Q: What does HSE06 ΔSCF on r2SCAN+rVV10 geometries give for an O atom (bonded to C and Hf; O-C 1.41 Å, O-Hf 1.99 Å; one of 2 alike) of intact adsorbed Hf(OiPr)4 on amorphous Al2O3 with 7.2 OH per nm² (coverage 0.45 per nm²) (remark: not checked against measurements; one small patch, and a learned potential made the glass; the surface is metastable, as it has a lower form)?
A: The core-level O 1s binding-energy shift (relative to O bonded to C and Hf in gaseous Hf(OiPr)4) is -1.15 eV.

Q: What does ωB97M-V//r2SCAN+rVV10 give for C<sub>2</sub>H<sub>6</sub> on the 2×1 Ge(100) surface, each dimer half OH- and half H-terminated, with the OH ends all on one side of the row (molecular adsorption, coverage 0.78 nm⁻²) (remark: not checked against measurements)?
A: The electronic adsorption energy ΔE<sub>ads</sub>, exothermic negative is -0.25 eV.

Task: estimate the r2SCAN+rVV10 result for the reaction O-H* + Ni(EtCp)2 → O-Ni(EtCp)* + EtCpH (first ligand exchange) on α-cristobalite SiO2(101) with 4.9 single silanols per nm² (1.63 nm² cell).
Answer: d(H–C) at the TS (bond formed) 1.34 angstrom, d(Ni–O) at the TS (bond formed) 2.06 angstrom, R(O-H) in the transition-state geometry, bond broken 1.30 angstrom, TS bond length r(Ni–C), shortest of 5 bonds broken in the reaction 2.17 angstrom, TS bond length r(Ni–C), longest of 5 bonds broken in the reaction 3.02 angstrom and lower-bound estimate of the transition structure's imaginary frequency 1016 1/cm

Q: What does r2SCAN give for an excess Co atom dissolved in P-doped SiO2 glass with P:Si of 1:8 (charge state q = +2, lowest-energy site per supercell, averaged over supercells) (remark: this method missed its lab check; the glass is a bond-switching model)?
A: The d<sub>NN</sub> of Co is 1.92 angstrom.

Task: estimate the r2SCAN+rVV10 result for the band of the antisymmetric W-F stretch of F bonded to Ru and W (one mode per cell) at the reacting site before the step WF4* → WF3* + F* (earlier: WF6 dissociates at its bond to F, then the fragment gives F to the face) on Ru(0001) (clean) (slab model with a cell area of 1.0 nm²).
Answer: mean bond length ⟨r⟩ of the stretching bonds 1.942 angstrom and axial component of the bond's Cartesian interatomic force constant 15.4 eV/Å²

Q: What does r2SCAN+rVV10 give for one In atom on free-standing pristine graphene, at 6% biaxial tension (remark: this method missed its lab check)?
A: The −ΔE<sub>ads</sub> at the most stable site, relative to the free atom is 1.46 eV, the energy at the top of the pass-through barrier, relative to the atom far from the sheet is 7.46 eV, the E<sub>f</sub> at the lowest-energy site (μ_In = bulk In) is 1.18 eV and the energy relative to bulk In at the transition state for passing through is 10.11 eV.

Q: What does binary-encounter-Bethe (BEB) theory on G0W0 levels//ωB97X-D3(BJ) give for gaseous SrH (name: strontium monohydride) (remark: this method missed its lab check)?
A: The maximum total ionisation cross section by electron impact is 7.75 Å².

Task: estimate the r2SCAN with half a core hole result for an O atom (neighbours Ga at 1.97 Å (which has 4 O), Ga at 1.98 Å (4 O), Zn at 1.99 Å (4 O), In at 2.31 Å (5 O); 1.99 Å from the defect) at an O vacancy (charge +2; the missing O was bonded to 1 Ga and 3 Zn; nearest metals Zn at 1.7 Å, Zn at 2.4 Å, Ga at 2.4 Å, Zn at 3.0 Å and Ga at 3.3 Å) in amorphous multicomponent oxide with In, Ga and Zn cations in a mole ratio of 1:1:2 (remark: such values missed their lab check; a learned potential made the glass; includes a lasting rearrangement of the glass).
Answer: O K-edge NEXAFS onset shift referenced to the same atom without the defect 0.31 eV and O K-edge NEXAFS centroid shift referenced to the same atom without the defect 0.15 eV